Calculated properties

- AlInP2 [P-4m2], indium-site gadolinium: DD-RSH-CAM nearest-neighbour Gd–P distance, charge state 0 2.67 Å, Gd displacement from the ideal lattice site, charge state 0 0.02 Å